[r2SCAN+rVV10] BCl₃ adsorbed on the clean Pd(111) surface, associative (non-dissociative) adsorption at 0.95 nm⁻²: d_min(Cl_ads-Pd_surf) = 2.59 Å, d_min(B_ads-Pd_surf) = 2.03 Å, largest B-Cl bond length change upon adsorption = 0.115 Å